Calculated properties

PET-MAD (a learned potential) predicts that the C-doped Mo Σ17(334) grain boundary (interstitial site 1) has a segregation energy per defect of -1.53 eV, a boundary energy of 0.953 J/m² and an excess volume of 0.277 Å.

r2SCAN predicts that a Σ9(221) grain boundary in Cu with O in hole 1, in a 3-fold cell has a segregation energy per defect of -0.92 eV, an excess volume of 0.374 Å and a specific resistance of 0.4166 fΩ m².

PET-MAD (a learned potential) gives a Σ7 (111) twist boundary in copper with the atom at its largest-volume site removed a segregation energy per defect of -0.496 eV, a boundary energy of 0.656 J/m² and an excess volume of 0.278 Å.

PET-MAD (a learned potential) predicts that a (101̄5) grain boundary in ruthenium doped substitutionally with carbon at the site of large local atomic volume has a segregation energy per defect of 0.988 eV and an excess volume of 0.634 Å.